Computed values

wurtzite ZnSe (P6_3mc, hexagonal), phosphorus substitutional on selenium by r2SCAN, against HSE06's band edges -> donor ionisation energy (EC − ED) 2.25 eV
ZnIn2SnP4 (I-42m, tetragonal), cadmium substitutional on tin by r2SCAN, against HSE06's band edges -> donor ionisation energy (EC − ED) 1.35 eV, defect acceptor level above the valence band edge 0.11 eV, ionization energy of the deepest defect level, measured from the nearer band edge 0.28 eV, defect-related photoluminescence (PL) peak energy 1.06 eV, classical carrier capture barrier ΔEb 2.57 eV
GaAl7O12 (R-3, rhombohedral), manganese in an interstitial position by r2SCAN, against HSE06's band edges -> donor ionisation energy (EC − ED) 1.36 eV, defect acceptor level above the valence band edge 6.64 eV, ionization energy of the deepest defect level, measured from the nearer band edge 3.23 eV
AgCd2AlTe4 (I-42m, tetragonal), vanadium substitutional on aluminum by r2SCAN+rVV10, against HSE06's band edges -> donor ionisation energy (EC − ED) 1.68 eV, defect acceptor level above the valence band edge 1.45 eV, ionization energy of the deepest defect level, measured from the nearer band edge 0.38 eV
Pb2Ti3O8 (C2/m, monoclinic), nickel in an interstitial position by r2SCAN+rVV10, against HSE06's band edges -> donor ionisation energy (EC − ED) 0.87 eV, ionization energy of the deepest defect level, measured from the nearer band edge 0.87 eV
Sc2GeSe4 (Fd-3m, cubic), bismuth substitutional on selenium by r2SCAN+rVV10, against HSE06's band edges -> donor ionisation energy (EC − ED) 1.06 eV, defect acceptor level above the valence band edge 0.19 eV, ionization energy of the deepest defect level, measured from the nearer band edge 0.19 eV
Ag3SbS4 (Pmn2_1, orthorhombic), lithium in an interstitial position by r2SCAN, against HSE06's band edges -> donor ionisation energy (EC − ED) 0.11 eV, defect acceptor level above the valence band edge 1.08 eV, ionization energy of the deepest defect level, measured from the nearer band edge 0.11 eV
Ag2SiSe3 (Cmc2_1, orthorhombic), zinc substitutional on silicon by r2SCAN+rVV10, against HSE06's band edges -> donor ionisation energy (EC − ED) 1.18 eV, defect acceptor level above the valence band edge 0.42 eV, ionization energy of the deepest defect level, measured from the nearer band edge 0.42 eV, defect-related photoluminescence (PL) peak energy 0.00 eV, classical carrier capture barrier ΔEb 0.10 eV
PtN2 (Pa-3), V on Pt's site by r2SCAN, against HSE06's band edges -> donor ionisation energy (EC − ED) 2.38 eV, defect acceptor level above the valence band edge 0.60 eV, ionization energy of the deepest defect level, measured from the nearer band edge 0.66 eV
CdGa4Sb4S (R3m), interstitial Cl by r2SCAN+rVV10, against HSE06's band edges -> donor ionisation energy (EC − ED) 0.60 eV, defect acceptor level above the valence band edge 0.16 eV, ionization energy of the deepest defect level, measured from the nearer band edge 0.16 eV
inverse spinel Zn2SnO4 (Imma), interstitial Zn by a hydrogen-like model (on r2SCAN's band mass) (remark: a hydrogen-like estimate) -> donor ionisation energy (EC − ED) 0.03 eV, ionization energy of the deepest defect level, measured from the nearer band edge 0.11 eV
Mg4CdSe5 (P3m1), Cu on Mg's site by r2SCAN+rVV10, against HSE06's band edges -> donor ionisation energy (EC − ED) 2.46 eV, defect acceptor level above the valence band edge 0.96 eV, ionization energy of the deepest defect level, measured from the nearer band edge 0.96 eV
Zn3BeSe4 (P-43m), W on Zn's site by r2SCAN, against HSE06's band edges -> donor ionisation energy (EC − ED) 0.89 eV, defect acceptor level above the valence band edge 2.46 eV, ionization energy of the deepest defect level, measured from the nearer band edge 1.19 eV
Mg4Se3S (R3m, rhombohedral), silicon substitutional on sulfur by r2SCAN+rVV10, against HSE06's band edges -> donor ionisation energy (EC − ED) 2.34 eV, defect acceptor level above the valence band edge 2.39 eV, ionization energy of the deepest defect level, measured from the nearer band edge 1.35 eV, defect-related photoluminescence (PL) peak energy 0.70 eV, classical carrier capture barrier ΔEb 0.07 eV
Sn5W8O22 (P6_3/m, hexagonal), indium substitutional on tin by r2SCAN, against HSE06's band edges -> donor ionisation energy (EC − ED) 2.09 eV, defect acceptor level above the valence band edge 0.98 eV, ionization energy of the deepest defect level, measured from the nearer band edge 0.98 eV, defect-related photoluminescence (PL) peak energy 0.79 eV, classical carrier capture barrier ΔEb 0.27 eV
BaMg2O3 (Immm, orthorhombic), sodium in an interstitial position by a hydrogen-like model (on r2SCAN's band mass) (remark: a hydrogen-like estimate) -> donor ionisation energy (EC − ED) 0.03 eV, ionization energy of the deepest defect level, measured from the nearer band edge 0.03 eV